Formula  Space group  Theory  Volume [Å³/atom]
W5Sc  C2/m  r²SCAN+rVV10  16.3
In4Au2Mg3  C2/m  DFT-PBEsol  22.1
CsClF  I4/mmm  DFT-r2SCAN  28.7
Mo2FeKO8  P-3m1  DFT-HSE06  17.0